DFT results

We ran HSE06 on r2SCAN geometries on an O atom (bonded to 3 In; to 2 In and 1 Zn without the defect; 2.57 Å from the defect) at interstitial H (charge -1; as H on metal; nearest metals Zn at 1.6 Å, In at 2.1 Å, Zn at 2.6 Å, Zn at 2.7 Å and Zn at 3.1 Å) in amorphous multicomponent oxide with In, Ga and Zn cations in a mole ratio of 3:1:2 (remark: such values missed their lab check; a learned potential made the glass; usually not the lowest form at this charge) and found that its ¹⁷O quadrupole coupling C_Q (eQV_zz/h) is 5.39 MHz.
We ran HSE06 on r2SCAN geometries on an O atom (bonded to 1 In and 3 Zn; 3.60 Å from the defect) at interstitial H (charge +1; as a hydroxyl; nearest metals Zn at 2.3 Å, Zn at 2.4 Å, Zn at 2.5 Å, Zn at 2.6 Å and Zn at 2.7 Å) in amorphous indium zinc oxide with an atomic In:Zn ratio of 1:3 (remark: such values missed their lab check; a learned potential made the glass) and found that its ¹⁷O quadrupole coupling C_Q (eQV_zz/h) is 2.71 MHz.